With PBEsol on rescaled r2SCAN geometries, we obtain for the W_Mo–F_Mo pair (with F off-center) in cubic Mo (space group #229) (108-site supercell, 2.35 Å apart, on lattice sites 2.73 Å apart, sharing 1 host neighbour, F beside 4 Mo) (remark: the same calculation in r2SCAN missed its lab check on indium's pairs in Cu and Ag; may include binding to the vacancy beside F) a binding energy (positive if they attract) of -0.138 eV.
With PBEsol on rescaled r2SCAN geometries, we obtain for the Mn-N pair (Mn on Ru's site and interstitial N) in Ru (space group P63/mmc) (96-site supercell) (remark: not checked against measurements; the functionals find different magnetic states) a binding energy (of the most stable configuration found, positive if they attract) of 0.588 eV.